r²SCAN predicts that CsRbCd2Br6 in Fm-3m (remark: doubtful: the cell and its end members may not have kept one structure) has an E_mix (ref. CsCdBr3 and RbCdBr3, both Pm-3m) of 0.313 meV atom⁻¹.